First-principles data

Calculations on the Re(Si) defect in TiSi2 (titanium disilicide) (space group Fddd, No. 70) with optB86b-vdW on r²SCAN geometries (remark: not checked against measurements) yield a dissolution energy of Re with elemental bulk Re and Si as reference states of 1.68 eV.
With PBEsol on r²SCAN geometries, we obtain for the Mn(i) defect in IrSi (iridium monosilicide) (space group Pnma, No. 62) (remark: not checked against measurements) a dissolution energy of Mn, referenced to bulk Mn of 1.64 eV.
Calculations on an extra Co atom in amorphous Zr2Al2O7 (charge +2, Fermi level at mid-gap, mean over cells' lowest sites) with HSE06 on r²SCAN geometries (remark: not checked against measurements; a learned potential made the glass) yield a solution energy relative to a free Co atom of -3.81 eV.
With PBEsol on r²SCAN geometries, we obtain for Ru_i in amorphous WO3 (charge +2, Fermi level at mid-gap, mean over cells' lowest sites) (remark: not checked against measurements; a learned potential made the glass; the glass settled further in some cells; this method may prefer other sites) a dissolution energy relative to bulk Ru of -0.29 eV and a solution energy relative to a free Ru atom of -8.05 eV.
With r2SCAN, we obtain for Mn on C's site in MoC (space group P-6m2) (remark: not checked against measurements) a heat of solution of manganese (references: bulk Mn, diamond-phase carbon) of 4.82 eV.
With PBEsol on r²SCAN geometries, we obtain for Zn_i in amorphous TiB2 (relaxed from the largest voids, mean over sites) (remark: not checked against measurements; a learned potential made the glass; the glass settled further at some sites; an estimate, as the glass settled further at some sites) a dissolution energy relative to bulk Zn of 0.29 eV.
With optB86b-vdW on r²SCAN geometries, we obtain for the Pd(V) defect in V2N (divanadium nitride) (space group P-31m, No. 162) (remark: not checked against measurements) a dissolution energy of Pd with elemental bulk Pd and V as reference states of 2.92 eV.
With PBEsol on r²SCAN geometries, we obtain for the Cd(Ni) defect in Ni2Si (dinickel silicide) (space group Pnma, No. 62) (the lowest of the inequivalent sites) (remark: not checked against measurements) a dissolution energy of Cd with elemental bulk Cd and Ni as reference states of 2.67 eV.
With r2SCAN, we obtain for the Sb(C) defect in Ti2CN (space group I4_1/amd, No. 141) (an ordered alloy) (remark: not checked against measurements) a heat of solution of antimony (references: bulk Sb, diamond-phase carbon) of 8.72 eV.
With r2SCAN, we obtain for Ru_i in amorphous CaMgSi2O6 (charge -1, Fermi level at mid-gap, mean over cells' lowest sites) (remark: not checked against measurements; a learned potential made the glass) a dissolution energy relative to bulk Ru of 4.75 eV and a solution energy relative to a free Ru atom of -1.52 eV.
With r2SCAN, we obtain for Au at the N position in tetragonal Ta4N5 (space group #87) (lowest-energy inequivalent site, rich limits bounded by the elemental phases or spontaneous vacancy formation, competing compounds not considered) (remark: not checked against measurements) an Au impurity formation energy in the Ta-rich limit, referenced to bulk Au of 3.08 eV and an Au impurity formation energy in the N-rich limit, referenced to bulk Au of 4.64 eV.
With RPBE on rescaled r²SCAN geometries, we obtain for F trapped at a vacancy of Nb in NbC (niobium monocarbide) (space group Fm-3m, No. 225) (F next to 5 Nb and 7 C, host C displaced off the lattice sites, including the vacancy's formation, F taken from HF with release of H2, removed Nb referred to the pure element) (remark: not checked against measurements; the defect's cell may have distorted, which slightly raises its energy) an energy of solution ΔE_sol (ZPE not included) of 5.23 eV and an E_sol incl. r2SCAN ZPE of 5.17 eV.
With optB86b-vdW on r²SCAN geometries, we obtain for the Ge(i) defect in WC (tungsten carbide) (space group P-6m2, No. 187) (remark: not checked against measurements; it pushes an atom of C off its site) a dissolution energy of Ge, referenced to bulk Ge of 8.80 eV.
Calculations on the N(i) defect in WSi2 (tungsten disilicide) (space group I4/mmm, No. 139) (most stable site, N next to 2 Si and 2 W, N taken from NH3 with release of H2) with RPBE on rescaled r²SCAN geometries (remark: not checked against measurements) yield an energy of solution ΔE_sol (ZPE not included) of 4.06 eV and an E_sol incl. r2SCAN ZPE of 3.68 eV.
With optB86b-vdW on r²SCAN geometries, we obtain for the Cr(i) defect in Ti2AlN (space group P6_3/mmc, No. 194) (remark: not checked against measurements) a dissolution energy of Cr, referenced to bulk Cr of 3.22 eV.
Calculations on an interstitial Rh atom in normal-density a-SiO2 generated by bond switching (charge +1, Fermi level at mid-gap, mean over cells' lowest sites) with r2SCAN (remark: not checked against measurements; the glass is a bond-switching model) yield a dissolution energy relative to bulk Rh of 3.61 eV and a solution energy relative to a free Rh atom of -1.79 eV.